{"formula": "RbY(SeO4)2", "sg": "I-4", "xc": "HSE", "theoretical E_g (direct) [eV]": 5.52}
{"formula": "orpiment (As2S3)", "sg": "P21/c", "xc": "HSE", "theoretical E_g (direct) [eV]": 3.00, "experimental value": "As2S3 (phase not stated): smallest direct gap 2.8 eV (single crystal, absorption)"}